Computed values

According to r²SCAN+U+rVV10, BiBr6KMn (P-31c, #163) has a theoretical band gap of 3.7 eV.
According to DFT-HSE06, Tl2Cu3(SeO3)6 (P-1) has a theoretical band gap of 3.5 eV.
At the DFT-r2SCAN level, AlIr2Sc4 (R-3m, #166) shows a theoretical band gap of 0.0 eV.
At the DFT-HSE06 level, C6H13Cl3CoN2 (P21) shows a theoretical band gap of 4.7 eV.